[PET-MAD-S 1.6 (machine-learned potential)] BaHgGa₂Al in #119: ΔEf = -0.44 eV/atom
[DFT-PBEsol] NbNiPt₂ in #59: ΔEf = -0.64 eV/atom